DFT results

Task: estimate the DD-PBE0 on HSE06 geometries result for substitutional nickel in silicon (charge -1, spin 1/2, about Cs symmetry, nucleus: Si with 1 Ni at 2.23 Å and 3 Si at 2.31 to 2.40 Å, 2.23 Å from the atom with the most spin) (remark: not the lowest state that a search found; the ground state is unsure).
Answer: spin-up minus spin-down electron count in the atom's Voronoi cell 0.004 electrons